Calculated properties

With HSE06, we obtain for CrUMoO6 in P-31c a sizes of the largest moments within atomic spheres (Cr) of 2.46 μB, a sizes of the largest moments within atomic spheres (Mo) of 1.74 μB and a sizes of the largest moments within atomic spheres (U) of 0.27 μB.
Calculations on AgAl5 in P4/mmm with r²SCAN yield a volume of 16.1 Å³ per atom.